DFT results

crystal & space group & case & method & length of the most stretched In–P bond at 0% shear strain [Å] & length of the most stretched In–P bond at 1.4% shear strain [Å] & length of the most stretched In–P bond at 3.5% shear strain [Å] & length of the most stretched In–P bond at 7% shear strain [Å] & length of the most stretched In–P bond at 10.5% shear strain [Å] & length of the most stretched In–P bond at 14% shear strain [Å] \\
\hline
InP & F$\bar{4}$3m, No. 216 & shear plane (111), shear direction [11$\bar{2}$], isotropic tension held at 2 GPa, remaining stresses relaxed, with the hydrostatically expanded crystal as the stress and strain reference & r2SCAN & 2.584 & 2.585 & 2.586 & 2.589 & 2.593 & 2.600 \\